DFT results

Ga(Ge) (site 2 of 3) in ZrNi6Ge6 (space group P-31m, trigonal) (1 in 18) was studied in r²SCAN+SOC, where its electronic density of states near the Fermi level (within about 0.4 eV) equals 0.610 states/eV per atom.
Within hybrid DFT (HSE06), Zr(La) in MgLaPd2Ga (space group I-4m2, tetragonal) (1 in 5) is found to have an electronic density of states near the Fermi level (within about 0.4 eV) of 0.452 states/eV per atom.
Within GW (G₀W₀@r²SCAN), ordered In0.25Al0.75N (space group Cmmm, orthorhombic) is found to have a calculated max. energy gap near EF of 4.551 eV and a calculated E_LUMO − E_HOMO of 4.551 eV.
Within hybrid DFT (HSE06), Rh(Co) (q = 0) in Rh3Co (space group P63/mmc, hexagonal) (24-atom cell) (remark: doubtful: the run may have ended in a false, metastable or unconverged electronic or spin state) is found to have a net spin magnetisation per cell of 23.77 μB.
Within DFT (r2SCAN), NbNiAs(001) (space group Pnma, orthorhombic) (3.6 Å film) is found to have an electronic density of states near the Fermi level (within about 0.2 eV) of 1.013 states/eV per atom.
Within hybrid DFT (HSE06), C(Si) in post-perovskite MgSiO3 (1 in 6) is found to have a calculated max. energy gap near EF of 5.728 eV and a calculated E_LUMO − E_HOMO of 5.728 eV. Experimentally, undoped MgSiO3 (enstatite, Pbca) has a band gap of 8.8 eV (300 K, normal-incidence specular reflectance).
The (110) surface of FePt5 (space group P4/mmm) (7.7 Å film) was studied in DFT (r2SCAN), where its spin polarization ratio near the Fermi energy equals -13.02 % and its maximum local spin moment equals 3.424 μB.
Within HISS, La2YBiTe2 (space group C2) is found to have a volume of 33.1 Å3/atom.
Within DFT (LDA), a neutral Sn vacancy (site 4 of 4) in Sn4GeSi9 (space group Cm) (42-atom cell, from the pure elements) (remark: doubtful: it includes the strain energy of another functional's geometry) is found to have a defect formation enthalpy ΔHf of 1.82 eV.
Se(C) (next to 3 Hf and 3 Ti) in TiHf2C2N (space group P3m1, trigonal) (1 in 8) was studied in r²SCAN-L (remark: doubtful: it includes the strain energy of another functional's geometry), where its energy of substitution equals 1.90 eV.
Al4In2N5As (space group P1) was studied in DFT (r2SCAN), where its calculated bandgap equals 1.55 eV.
Within PET-OMat-S (machine-learned potential), Pd(Ti) in TiS2 (space group I41/amd, tetragonal) (1 in 8) is found to have an energy of substitution of 3.71 eV.
Within BLYP, Fe(Ni) in Ca3NiGa3 (space group P-1, triclinic) (1 in 4) is found to have an electronic density of states near the Fermi level (within about 0.4 eV) of 0.701 states/eV per atom, a spin polarization ratio near the Fermi energy of -4.35 %, a net spin magnetisation per cell of 1.361 μB and a maximum local spin moment of 1.769 μB.
ordered PbSe0.6Te0.4(010) (space group Immm, orthorhombic) (12.5 Å film) was studied in SCAN+rVV10, where its calculated bandgap equals 0.96 eV.
Va(Ir) (q = 0) (12-fold site) in Y2Ir5P2 (space group P4/mmm, tetragonal) (36-atom cell) was studied in DFT (r2SCAN), where its mean radial shift ⟨Δr⟩ of the defect's first neighbours (negative if inward) equals -0.577 Å and its maximum host-atom displacement Δr_max equals 0.709 Å.
Within TM, HfGa2-type TiAl2 is found to have an electronic density of states near the Fermi level (within about 0.4 eV) of 0.448 states/eV per atom.